Computed values

When a regular Si-Si bond near the interface of Si4O5N2 on Si(001) (0.1 Å into the amorphous Si4O5N2 from interface 2, total charge 0, reaction: among the atoms of Si-Si + H2O, a step that breaks Si-Si and O-H and forms Si-H, Si-O and Si-H) is calculated with r²SCAN+rVV10 + transition-state theory with a kT/h prefactor (remark: one path at one site in one model; a more direct path may be much lower; not checked against measurements), the order of magnitude, log10(k/s⁻¹), of the forward rate with zero-point vibrational energy correction at 125 °C is -10.4, the order of magnitude, log10(k/s⁻¹), of the forward rate with zero-point vibrational energy correction at 400 °C is -0.6, the log10 of the backward rate constant in s⁻¹, including ZPE correction, at 125 °C is 6.2 and the log10 of the backward rate constant in s⁻¹, including ZPE correction, at 400 °C is 9.1. When a regular Si-N bond near the interface of nitrided SiO2 on 4H-SiC(11-20) (0.8 Å into the 4H-SiC from interface 1, total charge 0, reaction: Si-N + H2 → Si-H + H-N) is calculated with r²SCAN + transition-state theory with a kT/h prefactor (remark: one path at one site in one model; not checked against measurements), the order of magnitude, log10(k/s⁻¹), of the forward rate with zero-point vibrational energy correction at 125 °C is -14.1, the order of magnitude, log10(k/s⁻¹), of the forward rate with zero-point vibrational energy correction at 400 °C is -2.8, the log10 of the backward rate constant in s⁻¹, including ZPE correction, at 125 °C is 3.0 and the log10 of the backward rate constant in s⁻¹, including ZPE correction, at 400 °C is 7.3. When an O vacancy near the interface of amorphous HfO2 on amorphous InGaZnO4 (0.1 Å into the amorphous InGaZnO4 from interface 2, total charge +1, reaction: H in the O vacancy → the vacancy + H on a nearby anion) is calculated with HISS + transition-state theory with a kT/h prefactor (remark: one path at one site in one model; not checked against measurements), the order of magnitude, log10(k/s⁻¹), of the forward rate with zero-point vibrational energy correction at 125 °C is -4.5 and the order of magnitude, log10(k/s⁻¹), of the forward rate with zero-point vibrational energy correction at 400 °C is 2.8. When a dangling bond of N3≡Ga• type near the Si3N4 interface with both polar faces of GaN (0.6 Å into the GaN from interface 1, the Ga face, (0001), of GaN against Si3N4, total charge 0, reaction: Ga-H + H′2 → Ga-H′ + HH′) is calculated with r²SCAN + transition-state theory with a kT/h prefactor (remark: one path at one site in one model; the H2 is bound to the site; not checked against measurements), the order of magnitude, log10(k/s⁻¹), of the forward rate with zero-point vibrational energy correction at 125 °C is 3.5 and the order of magnitude, log10(k/s⁻¹), of the forward rate with zero-point vibrational energy correction at 400 °C is 7.6. When an O vacancy near the interface of amorphous Al2O3 on cubic bixbyite In2O3(001) (1.9 Å into the amorphous Al2O3 from interface 2, total charge +1, reaction: H in the O vacancy → the vacancy + H on a nearby anion) is calculated with HSE06 + transition-state theory with a kT/h prefactor (remark: one path at one site in one model; not checked against measurements), the order of magnitude, log10(k/s⁻¹), of the forward rate with zero-point vibrational energy correction at 125 °C is -13.6 and the order of magnitude, log10(k/s⁻¹), of the forward rate with zero-point vibrational energy correction at 400 °C is -2.6. We ran HISS + transition-state theory with a kT/h prefactor on an O vacancy near the interface of amorphous SiO2 on β-Ga2O3(-201) (1.0 Å into the β-Ga2O3 from interface 1, total charge +1, reaction: H in the O vacancy → the vacancy + H on a nearby anion) (remark: one path at one site in one model; not checked against measurements) and found that its order of magnitude, log10(k/s⁻¹), of the forward rate with zero-point vibrational energy correction at 125 °C is -9.7, its order of magnitude, log10(k/s⁻¹), of the forward rate with zero-point vibrational energy correction at 400 °C is -0.2, its log10 of the backward rate constant in s⁻¹, including ZPE correction, at 125 °C is -18.0 and its log10 of the backward rate constant in s⁻¹, including ZPE correction, at 400 °C is -5.1. We ran r²SCAN + transition-state theory with a kT/h prefactor on an O vacancy near the interface of m-HfO2(001) on a-SiO2 (0.7 Å into the monoclinic HfO2 from interface 1, total charge +1, reaction: H in the O vacancy → the vacancy + H on a nearby anion) (remark: one path at one site in one model; not checked against measurements) and found that its order of magnitude, log10(k/s⁻¹), of the forward rate with zero-point vibrational energy correction at 125 °C is -32.9 and its order of magnitude, log10(k/s⁻¹), of the forward rate with zero-point vibrational energy correction at 400 °C is -13.9. We ran RPBE + transition-state theory with a kT/h prefactor on a Si dangling bond back-bonded to three Si atoms near the Si2N2O/Si(001) interface (1.0 Å into the Si from interface 2, total charge 0, reaction: Si-H + H2O → Si-OH + H2) (remark: one path at one site in one model; the bonds that change differ from those named; not checked against measurements) and found that its order of magnitude, log10(k/s⁻¹), of the forward rate with zero-point vibrational energy correction at 125 °C is 1.4, its order of magnitude, log10(k/s⁻¹), of the forward rate with zero-point vibrational energy correction at 400 °C is 6.3, its log10 of the backward rate constant in s⁻¹, including ZPE correction, at 125 °C is -0.2 and its log10 of the backward rate constant in s⁻¹, including ZPE correction, at 400 °C is 5.4.